First-principles data

Calculations on gaseous Rh(iPr-amd)(C2H4)2 (iPr-amd: N,N'-diisopropylacetamidinato) with PBE0-D3(BJ) yield a dipole moment of 2.00 D, a HOMO level of -5.48 eV, a calculated ΔE_HOMO-LUMO of 4.61 eV, a ZPVE of 929.8 kJ mol⁻¹, a S⦵(298 K) of 586 J/(mol K) and a harmonic frequency of the strongest IR band of 1566 cm^-1. With ωB97M-V without VV10//ωB97X-D3(BJ), we obtain for gaseous TeS (name: tellurium monosulfide) a dipole moment of 1.71 D. Calculations on a single gas-phase pair of neutral Cd and Bi atoms (lowest state found, a positive value means Bi is the positive end of the dipole) with scalar-relativistic r2SCAN yield a permanent dipole moment (PDM) at R = 1.5 Å of -0.39 D, a permanent dipole moment (PDM) at R = 1.6 Å of -0.75 D, a permanent dipole moment (PDM) at R = 1.8 Å of -1.37 D, a permanent dipole moment (PDM) at R = 2 Å of -1.89 D, a permanent dipole moment (PDM) at R = 2.2 Å of -2.31 D and a permanent dipole moment (PDM) at R = 2.4 Å of -2.64 D. Calculations on gaseous CI4 (name: tetraiodomethane) with ωB97M-V without VV10//ωB97X-D3(BJ) yield a dipole moment of 0.00 D. Calculations on gaseous MoH2 (name: molybdenum dihydride) with ωB97M-V without VV10//ωB97X-D3(BJ) yield a dipole moment of 3.20 D. Calculations on an isolated pair of neutral Ru and La atoms (lowest electronic state found, positive if the La end is positive) with scalar-relativistic r2SCAN yield a permanent dipole moment (PDM) at R = 0.35 Å of -1.02 D, a permanent dipole moment (PDM) at R = 0.4 Å of -0.45 D, a permanent dipole moment (PDM) at R = 0.45 Å of 1.12 D, a permanent dipole moment (PDM) at R = 0.5 Å of 2.49 D, a permanent dipole moment (PDM) at R = 0.6 Å of -0.93 D and a permanent dipole moment (PDM) at R = 0.7 Å of 2.95 D. Calculations on gaseous RuHCl(CO)3 with ωB97X-D3(BJ) yield a dipole moment of 3.08 D. Calculations on a single gas-phase pair of neutral Fe and Au atoms (lowest state found, a positive value means Au is the positive end of the dipole) with scalar-relativistic r2SCAN yield a permanent dipole moment (PDM) at R = 0.35 Å of 0.90 D, a permanent dipole moment (PDM) at R = 0.4 Å of 2.37 D, a permanent dipole moment (PDM) at R = 0.45 Å of 3.16 D, a permanent dipole moment (PDM) at R = 0.5 Å of 3.24 D, a permanent dipole moment (PDM) at R = 0.6 Å of -0.78 D and a permanent dipole moment (PDM) at R = 0.7 Å of 0.50 D.